DFT results

We ran r2SCAN on the yttrium nickel antimonide YNiSb (F-43m) and found that its density is 7.05 g/cm³, its energy above competing phases is -57 meV/atom and its cohesive energy is 4.76 eV/atom.
We ran r2SCAN on KCuTe2 (P4/nmm) and found that its formation energy is -0.57 eV per atom.